{"formula": "RbLi2F3 (rubidium lithium fluoride)", "sg": "I4/mmm, No. 139", "case": "(100) face, 5.8 Å film", "xc": "DFT-r2SCAN", "surface energy γ [J m-2]": 0.5}
{"formula": "Mo3NbC2N2", "sg": "P-6m2, No. 187", "case": "neutral C-on-N antisite defect, 32-atom cell", "xc": "DFT-r2SCAN", "average outward movement of the atoms coordinating the defect site [Å]": -0.008, "largest atomic shift in the host crystal [Å]": 0.021}